First-principles data

Crystal	Space group	Theory	Calculated Eg [eV]
Pb5Se3Te2	R3m, no. 160	LDA	0.58